Computed values

| Crystal | Space group | Case | Theory | Remark | Result |
|---|---|---|---|---|---|
| InGa3Te4 | P3m1 | - | hybrid DFT (HSE06) | - | calculated largest energy gap near the Fermi level 0.812 eV; calculated ε(lowest unoccupied) − ε(highest occupied) 0.812 eV |
| LaLi<sub>3</sub>CSe | P3m1, no. 156 | (11-20) facet, film 6.1 angstroms in thickness | DFT-PBEsol | - | calculated minimum direct energy gap 0.995 eV |
| Al<sub>2</sub>Cr<sub>3</sub>Ti<sub>3</sub>C<sub>4</sub> | P3m1, no. 156 | - | DFT-PBE | - | density of electronic states g(E) within roughly 0.4 eV on either side of the Fermi level 0.618 states/eV per atom; spin polarisation in the vicinity of the Fermi level 29.42 %; maximum atom-resolved spin moment 1.460 Bohr magnetons |
| CoSi<sub>2</sub> | I4/mmm, no. 139 | neutral Si vacancy defect, 24-atom simulation cell, -1.2% equibiaxial strain parallel to (001) | SCAN | - | density of electronic states g(E) within roughly 0.4 eV on either side of the Fermi level 0.416 states/eV per atom |
| ZrTi2FeNi2 | P21/m | (010) surface, 4.1 Å film | DFT-PBE | doubtful: it includes the strain energy of another functional's geometry | specific surface energy 1.95 J m-2 |
| FeTeS | Pmn21 | (100) surface, 9.0 Å film | SevenNet-l3i5 (machine-learned potential) | - | specific surface energy 0.64 J m-2 |
| ordered Hf<sub>0.5</sub>Zr<sub>0.5</sub> | - | film, in (11-20) orientation,, ca. 10 Å thick, outermost hafnium exchanged for magnesium | DFT-PBE | - | density of electronic states g(E) within roughly 0.2 eV on either side of the Fermi level 1.091 states/eV per atom |
| HfTiS4 | P-3m1 | - | B3LYP | - | calculated band-gap energy 1.29 eV |
| TaNbN2 | Imm2 | (100) surface, 4.4 Å film | PET-OMAD-S (machine-learned potential) | - | specific surface energy 2.97 J m-2 |
| Sn2S3Se | Pmn21 | sheet, 1 layer | PBE+D3(BJ) | doubtful | conduction band minimum below the vacuum level 5.14 eV |
| NbN | - | (10-10) film, about 8 Å thick, with Hf for the outermost Nb | DFT-PBE | - | mean nearest-neighbour distance 2.168 Å; separation of the outermost nuclei along the surface normal 6.598 Å; nearest-neighbour separation between a substitutional atom and the host film 2.155 Å |
| CuSrBaO<sub>3</sub> | Pmmn, no. 59 | (100) facet, film 3.7 angstroms in thickness | DFT-PBE | - | density of electronic states g(E) within roughly 0.2 eV on either side of the Fermi level 0.352 states/eV per atom; spin polarisation in the vicinity of the Fermi level 30.14 % |